Computed values

Within r²SCAN+rVV10, tetragonal La2SnSe (space group I41/amd) is found to have an unscreened intraband plasma energy of 1.55 eV, a lowest volume plasmon energy E_p of 11.75 eV, a solar absorptance of an opaque sample of 60 %, a visible light transmission (VLT) through a 10 nm film of 42 %, a hyperbolic bandwidth of 0.00 eV and an average imaginary part of the interband relative permittivity (800–2500 nm) of 17. Ca8Mg2Ag (space group C2/m) was studied in r2SCAN, where its unscreened intraband plasma energy equals 3.28 eV, its unscreened plasma energy (minimum over polarisation directions) equals 3.18 eV, its lowest volume plasmon energy E_p equals 9.23 eV, its Q_LSP (−ε′/ε″) at 633 nm equals 1.6, its solar absorptance of an opaque sample equals 27 % and its visible light transmission (VLT) through a 10 nm film equals 59 %. orthorhombic ErRhGe (space group Pnma) was studied in r2SCAN, where its unscreened intraband plasma energy equals 3.08 eV, its unscreened plasma energy (minimum over polarisation directions) equals 2.60 eV, its lowest volume plasmon energy E_p equals 16.38 eV, its solar absorptance of an opaque sample equals 50 %, its visible light transmission (VLT) through a 10 nm film equals 29 % and its hyperbolic bandwidth equals 0.00 eV. rhombohedral La6RuRhIn2 (space group R-3) was studied in r2SCAN, where its unscreened intraband plasma energy equals 2.31 eV, its unscreened plasma energy (minimum over polarisation directions) equals 2.26 eV, its lowest volume plasmon energy E_p equals 10.98 eV, its Q_LSP (−ε′/ε″) at 633 nm equals 0.17, its solar absorptance of an opaque sample equals 42 % and its visible light transmission (VLT) through a 10 nm film equals 26 %. monoclinic Mg4Ni2In3 (space group C2/m) was studied in r2SCAN, where its unscreened intraband plasma energy equals 4.85 eV, its unscreened plasma energy (minimum over polarisation directions) equals 3.93 eV, its lowest volume plasmon energy E_p equals 12.37 eV, its Q_LSP (−ε′/ε″) at 633 nm equals 0.20, its solar absorptance of an opaque sample equals 34 % and its visible light transmission (VLT) through a 10 nm film equals 20 %. orthorhombic TaNbZn (space group Cmmm) was studied in r2SCAN, where its unscreened intraband plasma energy equals 4.03 eV, its unscreened plasma energy (minimum over polarisation directions) equals 3.86 eV, its lowest volume plasmon energy E_p equals 18.86 eV, its solar absorptance of an opaque sample equals 39 %, its visible light transmission (VLT) through a 10 nm film equals 17 % and its hyperbolic bandwidth equals 0.00 eV. tetragonal Mg5Cu3 (space group P4/mmm) was studied in r2SCAN, where its unscreened intraband plasma energy equals 7.48 eV, its unscreened plasma energy (minimum over polarisation directions) equals 7.09 eV, its lowest volume plasmon energy E_p equals 11.90 eV, its Q_LSP (−ε′/ε″) at 633 nm equals 1.4, its solar absorptance of an opaque sample equals 19 % and its visible light transmission (VLT) through a 10 nm film equals 21 %. orthorhombic Hf3NiIr2ZnGa2 (space group Amm2) was studied in r2SCAN, where its unscreened intraband plasma energy equals 2.72 eV, its unscreened plasma energy (minimum over polarisation directions) equals 1.94 eV, its lowest volume plasmon energy E_p equals 17.85 eV, its solar absorptance of an opaque sample equals 46 %, its visible light transmission (VLT) through a 10 nm film equals 22 % and its hyperbolic bandwidth equals 0.00 eV. tetragonal Y3AgIn2 (space group P4/mmm) was studied in r2SCAN, where its unscreened intraband plasma energy equals 3.38 eV, its unscreened plasma energy (minimum over polarisation directions) equals 3.13 eV, its lowest volume plasmon energy E_p equals 12.13 eV, its Q_LSP (−ε′/ε″) at 633 nm equals 0.03, its solar absorptance of an opaque sample equals 44 % and its visible light transmission (VLT) through a 10 nm film equals 22 %. Within r²SCAN+rVV10, trigonal InGaTe (space group P3m1) is found to have an unscreened intraband plasma energy of 5.22 eV, an unscreened plasma energy (minimum over polarisation directions) of 4.97 eV, a lowest volume plasmon energy E_p of 13.91 eV, a Q_LSP (−ε′/ε″) at 633 nm of 0.34, a solar absorptance of an opaque sample of 35 % and a visible light transmission (VLT) through a 10 nm film of 12 %. tetragonal Sr2CuZn4Ga3 (space group P-4m2) was studied in r2SCAN, where its unscreened intraband plasma energy equals 5.01 eV, its unscreened plasma energy (minimum over polarisation directions) equals 4.30 eV, its lowest volume plasmon energy E_p equals 11.98 eV, its Q_LSP (−ε′/ε″) at 633 nm equals 0.28, its solar absorptance of an opaque sample equals 34 % and its visible light transmission (VLT) through a 10 nm film equals 23 %. orthorhombic Mg2Ni4Ga3 (space group Cmce) was studied in r2SCAN, where its unscreened intraband plasma energy equals 4.04 eV, its unscreened plasma energy (minimum over polarisation directions) equals 3.65 eV, its lowest volume plasmon energy E_p equals 14.91 eV, its Q_LSP (−ε′/ε″) at 633 nm equals 0.60, its solar absorptance of an opaque sample equals 34 % and its visible light transmission (VLT) through a 10 nm film equals 32 %.